Calculated properties

Within r²SCAN, GeIrO4 (Cmmm, no. 65) is found to have a nearest neighbours (Ge–O) of 1.88 Å and a nearest neighbours (Ir–O) of 1.98 Å. Within r2SCAN+U, FeV2P3O12 (P-1, no. 2) is found to have a nearest neighbours (P–O) of 1.50 Å, a nearest neighbours (V–O) of 1.84 Å and a nearest neighbours (Fe–O) of 2.12 Å. Within r²SCAN, RuCoFeV (Pmmm, no. 47) is found to have a nearest neighbours (Fe–Co) of 2.50 Å and a nearest neighbours (V–Ru) of 2.50 Å. Within r²SCAN, SnIn2Ca3 (Cmmm, no. 65) is found to have a nearest neighbours (Ca–Sn) of 3.26 Å and a nearest neighbours (Ca–In) of 3.27 Å. Within r²SCAN, InCu2Pd5La2 (P4/mbm, no. 127) is found to have a nearest neighbours (Pd–Cu) of 2.56 Å, a nearest neighbours (La–Cu) of 2.78 Å and a nearest neighbours (Pd–In) of 2.88 Å. ScK2F5 (C2/m, no. 12) was studied in r²SCAN, where its nearest neighbours (Sc–F) equals 1.97 Å and its nearest neighbours (K–F) equals 2.59 Å. CrIn2Br4 (I4/mmm, no. 139) was studied in r2SCAN+U+rVV10, where its nearest neighbours (Cr–Br) equals 2.59 Å and its nearest neighbours (In–Br) equals 3.18 Å. K3Ba2AmO6 (C2/m) was studied in r²SCAN, where its nearest neighbours (Am–O) equals 2.17 Å, its nearest neighbours (Ba–O) equals 2.68 Å and its nearest neighbours (K–O) equals 2.70 Å.